Computed values

GGA-PBEsol predicts that a Pb-on-Ta substitution in V2TaTiGe2 (space group P4mm, #99) (on 1 of 4 sublattice sites) has a ΔE_sub of 4.0 eV.

r2SCAN meta-GGA gives a neutral Sr vacancy (next to 1 S and 5 Se) in Sr4SSe3 (space group P2/c, #13) (32-atom supercell, referenced to the pure elements) an energy of formation of 7.7 eV.

GGA-PBEsol gives a Ga-on-Al substitution (site 1 of 2) in Al3Cu (space group I4/mmm, #139) (on 1 of 24 sublattice sites) a near-Fermi-level density of states (DOS, window half-width ≈ 0.4 eV) of 0.366 states/eV per atom.

MACE-MPA-0 (machine-learned potential) predicts that the CrTa2(0 0 1) surface (space group I4/mmm, #139) (9.7 Å thick film) has a surface formation energy of 2.6 J m-2.

GGA-PBEsol predicts that a slab cut parallel to the (0001) plane of PdCo (thickness ≈ 8 Å, indexed as {111} in the underlying cubic cell) has a near-Fermi-level density of states (DOS, window half-width ≈ 0.2 eV) of 1.073 states/eV per atom, a spin polarization around the Fermi energy of -59.29 % and a maximum site-projected spin moment of 1.883 μ_B.

DFT-LDA predicts that ZrGe3O8 (space group P2, #3) has an average electron effective mass of 0.38 m₀.

r2SCAN meta-GGA gives Mo2NbTa (space group P4/mmm, #123) a near-Fermi-level density of states (DOS, window half-width ≈ 0.2 eV) of 0.595 states/eV per atom and a mean Fermi velocity ⟨vF⟩ of 7.358 10⁵ m/s.

r2SCAN+SOC gives Ba2ScPd4Sb3 (space group P-4m2) a near-Fermi-level density of states (DOS, window half-width ≈ 0.4 eV) of 0.540 states/eV per atom.

r2SCAN meta-GGA predicts that a slab cut parallel to the (111) plane of MoO2 (approximately 8 Å thick) has a magnetization M of 0.7 Bohr magnetons per atom.

HSE06 hybrid DFT gives a Mo-on-Ta substitution (site 1 of 4) in Ta4Ti3SiC4 (space group P3m1, #156) (on 1 of 16 sublattice sites) (remark: doubtful: it includes the strain energy of another functional's geometry) a ΔE_sub of 0.5 eV.

DFT-LDA gives the (11-20) surface of InAl3As2Sb2 (space group P3m1) (10.6 Å film) a calculated direct band gap of 0.974 eV.

SevenNet-0 (machine-learned potential) gives a neutral Cu interstitial in CaCu8As4 (space group I4/m) (26-atom cell, from the pure elements) an energy of formation of 0.5 eV.

DFT-LDA predicts that the Pb3Se2Te(1 1 0) surface (space group P2/m, #10) (7.6 Å thick film) has an ionization potential (IP) of 4.9 eV.

r2SCAN+rVV10 gives Re substituting for W (next to 1 S and 5 Se) in TaW3S3Se5 (space group P1) (1 in 6) a near-Fermi-level density of states (DOS, window half-width ≈ 0.4 eV) of 0.277 states/eV per atom.

r2SCAN meta-GGA gives a neutral Nb vacancy (site 1 of 2) in Nb3CN2 (space group R32, #155) (48-atom supercell) a near-Fermi-level density of states (DOS, window half-width ≈ 0.4 eV) of 0.357 states/eV per atom.

GGA-PBEsol predicts that the InAuPd4(0 1 0) surface (space group C2/m, #12) (7.8 Å thick film) (remark: doubtful) has a near-Fermi-level density of states (DOS, window half-width ≈ 0.2 eV) of 0.753 states/eV per atom.